| Compound | Symmetry | Case | Functional | Remark | Result |
|---|---|---|---|---|---|
| clean monoclinic HfO2(-111) surface | - | surface Hf atom (bonded to 6 O, and to O of the adsorbate; 1.4 Å below the adsorbate-free surface's top heavy atom; one of 2 alike) beside reacted EtCOOH (split into C3H5O2 (on Hf) and H (on O)), coverage 0.76 per nm² | HSE06 ΔSCF on r²SCAN+rVV10 geometries | its lab check passed, but had no case like this; its calibration, in a metal, may not carry over; other products may be lower; less sure for a transition metal in a compound | EB(Hf 4f7/2) (adsorbate-free surface E_vac = 0, calibrated to one experimental line) 21.54 eV |
| bimolecular gas-phase exchange ScH2Br + AlH3 → ScH3 + AlH2Br | - | - | PBE0-D3(BJ)//ωB97X-D3(BJ) | not checked against measurements | enthalpy of reaction at 298 K 70.8 kJ mol⁻¹ |
| amorphous oxide with a metal composition of In:Ga:Zn = 10:1:1 | - | Zn atom (bonded to 4 O; 3.25 Å from the defect) at interstitial H (charge +1; as a hydroxyl; nearest metals Ga at 2.4 Å, In at 2.6 Å, In at 2.8 Å, In at 2.9 Å and Zn at 3.2 Å) | r2SCAN | such values missed their lab check; a learned potential made the glass; includes a lasting rearrangement of the glass | ⁶⁷Zn C_Q 17.4 MHz; quadrupolar asymmetry 0.66 |
| a shorted capacitor of polar (Pca21) Hf0.5Zr0.5O2 (001) between RuAl(110) electrodes | - | 8 cation planes thick, ordered alloy, CsCl-type RuAl strained to fit the film, abrupt single-domain model, polarization counted from cubic fluorite, with 1/2 N added for each outermost cation at its top interface | r²SCAN+rVV10 | not checked against measurements | up-minus-down polarization difference in n-type SBH, averaged over both electrodes -0.22 eV; net energy change on reversing the polarization from down to up -0.25 J/m^2; voltage on the top electrode that equalizes the depths of the two ferroelectric wells, to first order 0.24 V |
| aqueous cleavage of the Si-O bond of Si(OPO(OH)2)(OSiH3)2-OSiH3 (a cluster model of SiO2) by water (helped by H3PO4) | - | 3 further explicit waters, etchant at 1 mol/L, associative path | LC-ωPBE-D3(BJ)/SMD//B3LYP-D4 | this method missed its lab check | Gibbs free energy of the product complex relative to the separated reactants at 25 °C 5.0 kJ mol⁻¹ |
| single N-for-O substitution in an amorphous oxide with cation composition In:Ga:Zn = 2:3:1 | - | mean over sites | HSE06 | a learned potential made the glass; not checked against measurements, and a related check on crystals missed; a single hole may be bound too weakly | effective U parameter (correlation energy) -0.35 eV |
| α-cristobalite SiO2(101) slab bearing 4.9 single silanols (≡Si-OH) per square nanometer of surface | - | band of the rock of CH3 bonded to N (mixed with the N-C stretch of CH3 bonded to N; antisymmetric deformation of CH3 bonded to N; the highest in wavenumber of 3 such; one mode per cell) at the reacting site after the step O-Hf(C5H5)(NMe2)2* → O-HfH(C5H5)(NMe2)* + MeN=CH2 (earlier: HfCp(NMe2)3 binds at O-H and loses NMe2 as HNMe2), 1.6 nm² cell | rev-vdW-DF2 | not checked against measurements; the product may have lower forms | IIR per cell (E ⊥ surface) 7.4 km/mol |
| diamond(100)(2×1) with a single H on every dimer atom | - | etch step (*C)2(*CH)CH + H2O(g) → (*C)2CH(OH) + *CH2 (H2O breaking the C-C dimer bond), 1.01 nm² cell | transition-state theory on HSE06-D3(BJ)//r²SCAN+rVV10 | r2SCAN+rVV10 missed its lab check on barriers; the saddle may be that of another motion | log10(r/s⁻¹) for barrier crossing per vacant site from the gas at 1 Torr and 25 °C -57.7; log10(r/s⁻¹) for barrier crossing per vacant site from the gas at 1 Torr and 250 °C -31.2; log10(r/s⁻¹) for barrier crossing per vacant site from the gas at 1 Torr and 600 °C -16.9; log10 of the rate constant in s⁻¹ for passage from the adsorbed state through the TS at 25 °C -51.4 |
| amorphous Ga-Zn oxide (Ga:Zn = 5:1) | - | Ga atom (bonded to 5 O; to 6 O without the defect; 2.15 Å from the defect) at an O vacancy (charge +2; the missing O was bonded to 3 Ga; nearest metals Ga at 2.2 Å, Ga at 2.4 Å, Ga at 2.5 Å, Ga at 2.5 Å and Ga at 2.8 Å) | r2SCAN | not checked against measurements; a learned potential made the glass; includes a lasting rearrangement of the glass; without the cell's charged background, about 0.2 eV higher per unit of positive charge; with the core hole its sign may differ | initial-state Ga 1s core-level shift (CLS) from the mean Ga binding energy in the defect-free film -0.15 eV; initial-state Ga 1s core-level shift (CLS) from the same atom's binding energy in the pristine structure 0.19 eV |
| lone F ad-atom on Rh(110) | - | - | RPBE | the same calculation in r2SCAN+rVV10 missed its lab check on barriers | Ed (hopping, easiest direction) 0.070 eV; adatom migration barrier for hopping in the second most favourable direction 0.195 eV |
| reaction Ru(chd)(CO)3* → Ru(chd)(CO)2* + CO* on Ru(0001) precovered with 7.5 CO per nm² | - | 1.59 nm² cell, chd: 1,3-cyclohexadiene | rev-vdW-DF2 | - | Ru-C bond length in the transition state (breaking bond) 2.81 angstrom; transition-state imaginary-mode wavenumber with immobile slab atoms, sign dropped 74 cm-1; net charge on the adsorbate at the saddle point (Bader partitioning) -0.76 e; zero-point energy correction to the forward activation energy -0.02 eV |
| Mo | Im-3m | C-N pair (interstitial C and interstitial N), 108-site supercell | PBEsol on rescaled r²SCAN geometries | not checked against measurements; the interaction reaches far, so further shells and periodic images may matter | E_bind for the most energetically favourable geometry found (positive if bound) 0.373 eV |
| 4H-SiC | P6_3mc | substitutional vanadium impurity at the Si site complexed with a missing Si atom, on the hexagonal site of Si and the quasi-cubic site of Si, net spin 1 μB at charge 0 and 2 μB at charge -1 | r2SCAN | the same atoms are lower as another defect; the spin is unsure; may be a broken-symmetry spin state; such values missed their lab check | relaxation energy in charge state 0, from the equilibrium geometry of charge state -1 0.24 eV; Huang–Rhys factor on the q = 0 potential energy surface, starting from the q = -1 structure 3.5; ħω_eff, charge state q = 0, along the 0/-1 configuration coordinate 55 meV; relaxation energy in charge state -1, from the equilibrium geometry of charge state 0 0.24 eV; Huang–Rhys factor on the q = -1 potential energy surface, starting from the q = 0 structure 3.5; ħω_eff, charge state q = -1, along the 0/-1 configuration coordinate 55 meV |
| amorphous Ga2O3 | - | Ga atom (neighbours O at 1.83, 1.85, 1.90, 1.99 and 2.08 Å; nearest metal Ga at 2.69 Å; 4.86 Å from the defect) at an O vacancy holding one H (charge 0; as H on metal; the missing O was bonded to 3 Ga; nearest metals Ga at 1.9 Å, Ga at 2.1 Å, Ga at 2.1 Å, Ga at 3.1 Å and Ga at 3.6 Å) | HSE06 on r²SCAN geometries | not checked against measurements; a learned potential made the glass; this method's Ga and In couplings were 30 to 70% too small in two measured radicals; the isotropic part lacks core polarization; this form is never the stable one in HSE06 | ⁶⁹Ga isotropic hyperfine coupling constant 126 MHz; ⁶⁹Ga hyperfine tensor eigenvalue closest to zero 122 MHz; ⁶⁹Ga hyperfine coupling Ayy (intermediate-magnitude principal value) 122 MHz; ⁶⁹Ga HFC tensor principal value of greatest magnitude 132 MHz |
| bare TiN(100) | - | one impact of a neutral 25 eV H atom, incident along the normal, on a line that passes 1.08 Å from N at the top and 1.12 Å from Ti 0.2 Å below the top, slab at 0 K | r²SCAN molecular dynamics | the total energy wasn't well conserved; the slab is thin for this impact; one trajectory, not a mean; leaves out the loss to the electrons, which may be larger | final kinetic energy of the remaining atoms after 69 fs 15.72 eV; ΔE_pot(t_end = 69 fs) 7.70 eV; final energy loss to the surrounding solid through damping after 69 fs 0.88 eV |
| cubic Y2O3 | Ia-3 | vanadium (V, which isn't a vacancy) on Y's site, on the Y site with 6 O neighbours at a mean 2.28 Å, net spin 0 μB at charge +2 and 1 μB at charge +1 | r2SCAN | - | configuration-coordinate difference ΔQ between the q = +2 and q = +1 equilibrium geometries 2.71 amu^½ Å; largest single-atom relaxation between charge states +2 and +1 0.15 angstrom |
| β-Si3N4(0001) (F: 6.0 nm⁻², NH: 6.0 nm⁻²) | - | etch step (*N)SiF3 + HCl(g) → *NH + SiClF3(g) (HCl breaking the last Si-N back bond; once the site has reacted with 2 HF), 1.50 nm² cell | transition-state theory on rev-vdW-DF2//r²SCAN+rVV10 | r2SCAN+rVV10 missed its lab check on barriers | log10(r/s⁻¹) for barrier crossing per vacant site from the gas at 1 Torr and 25 °C -14.9; log10(r/s⁻¹) for barrier crossing per vacant site from the gas at 1 Torr and 250 °C -7.6; log10(r/s⁻¹) for barrier crossing per vacant site from the gas at 1 Torr and 600 °C -3.6; log10 of the rate constant in s⁻¹ for passage from the adsorbed state through the TS at 25 °C -9.9; log10 of the rate constant in s⁻¹ for passage from the adsorbed state through the TS at 250 °C -1.0; log10 of the rate constant in s⁻¹ for passage from the adsorbed state through the TS at 600 °C 3.7 |
| gaseous GeCl3(StBu) | - | name: (tert-butanethiolato)trichlorogermane | binary-encounter-Bethe (BEB) theory on G0W0 levels//ωB97X-D3(BJ) | this method missed its lab check | maximum total ionisation cross section by electron impact 28.3 Å² |
| SiH2I2* scission to SiH2I* + I* on Si-terminated IrSi (011) (axis convention b < a < c) precovered by 19.1 Ir nm⁻² | - | 1.57 nm² cell | rev-vdW-DF2 | this method missed its lab check on clean surfaces' barriers; the surface itself rearranges; the saddle is mainly another motion than the bond's breaking | apparent activation energy relative to the gas-phase reactant -1.31 eV |
| short-circuited W(110)/ZrO2(001)/W(110) capacitor with a polar Pca2_1 film | - | 8 cation planes thick, bcc W strained to fit the film, abrupt single-domain model, polarization counted from cubic fluorite, with 1/2 O removed and 1/2 F added for each outermost cation at its top interface, at the top electrode | r²SCAN+rVV10 | this method missed its lab check; includes any change in the interface's bonding | change in electron barrier height on polarisation reversal (pointing away from the electrode minus towards it) -0.14 eV; effective screening length -0.011 angstrom |
| an O vacancy with added H near the interface of amorphous Al2O3 on β-Ga2O3(-201) | - | 6.0 Å into the β-Ga2O3 from interface 1 | TASK | one site in one model; a metastable level in HSE06; the passivant doesn't stay bonded at the defect; its depth differs with its charge; the same calculation in HSE06 missed its lab check | E(+3/+2) − EV(β-Ga2O3) 2.88 eV |
| neutral complex [Sn(C10H12N2O8)(H2O)2] in water | - | square antiprismatic, singlet, ligand bound by 2 amine N and 4 carboxyl O; ligand, in any protonation state: ethylenediaminetetraacetate | B3LYP-D4/C-PCM with no outer waters | - | O–H bond length for the most positively charged H 0.973 angstrom; zero point energy EZP 761.4 kJ mol⁻¹; ligancy of Sn 8 |
| MgO | Fm-3m | Hg on Mg's site, net spin 1 μB at charge -1 and 0 μB at charge -2 | DD-r²SCAN | such barriers missed their lab check, and real ones can be far lower | classical thermal barrier for electron capture from the 1D configuration-coordinate model, starting charge state -1 0.03 eV; Eb (Marcus), electron capture, q = -1 0.02 eV |
| RhAl | Pm-3m | vacancy-mediated Zr diffusion, on Al's site, paired with a vacancy of Al | PBEsol on r²SCAN geometries | the same calculation in r2SCAN missed its lab check | activation energy of diffusion at a fixed vacancy concentration 2.24 eV |
| clean wz-ZnO(10-10) surface | - | ordered monolayer of the carboxylic acid C8H8O2 (R-COOH → RCOO* + H*, R = benzyl, H* on a surface anion), 3.98 molecules per nm², 2 per cell | optB88-vdW on rev-vdW-DF2 geometries | this kind of calculation missed its lab check; such changes were mostly too negative | work function shift ΔΦ on coating (vacuum-level step, excluding band bending) -0.43 eV |
| free-standing rutile (P42/mnm) TiO2(110) slab with 6 cation layers | - | 2×1 cell, bare, doped with 1 La for Ti and 1 F for O per 38 Å² cell, dopants in the outermost cation layer | r²SCAN+rVV10 | not checked against measurements; the k-mesh can miss a band edge | IP (surface near the dopants) 5.02 eV; ionisation energy of the far face 7.65 eV; electron affinity of the surface near the dopants 2.70 eV; EA (far face) 5.33 eV; theoretical E_gap (counting any surface states) 2.32 eV |
| α-Al2O3 | R-3c | La on Al's site next to La on Al's site, charge -1, spin 1/2, about C1 symmetry, nucleus: Al with 6 O at 1.80 to 2.06 Å, 3.39 Å from the atom with the most spin | HSE06 | - | ²⁷Al quadrupolar coupling constant -11.6 MHz; η_EFG 0.15; Voronoi atomic spin population ρ 0.006 electrons; s-projected spin magnetization within the atom's PAW sphere 0.004 electrons; p contribution to the site's PAW-sphere spin magnetisation 0.002 electrons; d-projected spin magnetization within the atom's PAW sphere 0.001 electrons |
| reaction IrCp(CO)2* → Ir(CO)2* + (Cp)* on Ir(211) precovered with 5.5 H per nm² | - | 1.82 nm² cell | harmonic transition-state theory on r²SCAN+rVV10//rev-vdW-DF2 | the same calculation in rev-vdW-DF2 missed its lab check on clean surfaces' barriers; an adsorbate's ring lies on the surface, and has nearly left its metal; the saddle is mainly another motion than the bond's breaking; may be too fast, as any rise to the separated fragments isn't counted | log₁₀ of the forward rate constant kf (s⁻¹) at 200 °C 11.3; log₁₀ of the forward rate constant kf (s⁻¹) at 300 °C 11.7; log₁₀ of the forward rate constant kf (s⁻¹) at 400 °C 11.9 |
| ZrSiO4 | I4_1/amd | oxygen divacancy, charge +1, spin 1/2, about C2v symmetry, nucleus: Si with 4 O at 1.63 to 1.65 Å, 5.47 Å from the atom with the most spin, mean of 2 alike | HSE06 | the isotropic part lacks core polarization | ²⁹Si isotropic hyperfine coupling constant -11.3 MHz; A_dip(²⁹Si) (A∥ = A_iso + 2A_dip) -0.46 MHz |
| oxidative attack of H2O2 on the Si–Si bond of SiH2(SiH3)–SiH3 (a cluster representing silicon) in water | - | no further explicit waters, etchant at 1 mol/L, one-step oxidation | LC-ωPBE-D3(BJ)/SMD//B3LYP-D4 | this method missed its lab check | effective activation Gibbs energy at 25 °C (maximum rise above the lowest preceding minimum, reactants included) 172.1 kJ mol⁻¹; log10(k_Eyring/s⁻¹) per bond at 25 °C with 1 mol/L etchant -17.4 |
| V_In near the In0.5Ga0.5As/InP(001) interface, with the In0.5Ga0.5As pseudomorphic | - | 5.1 Å into the In0.5Ga0.5As from interface 1, at a site bonded to 4 As | HISS | one site in one model; shallow levels aren't counted; the defect moves or rebonds away from this site | thermodynamically stable charge state for EF at the In0.5Ga0.5As valence band maximum 3 e; stable charge q at the In0.5Ga0.5As conduction-band edge Fermi level position -3 e |
| [Hf(C2H4NO2)(OH)2(H2O)3]+ (solvent: water) | - | pentagonal bipyramidal, singlet, ligand bound by 1 amine N and 1 carboxyl O; ligand, in any protonation state: glycinate | ωB97M-V/SMD//B3LYP-D4 with 12 explicit outer waters | - | net IAO charge on the outer-sphere waters 0.22 e |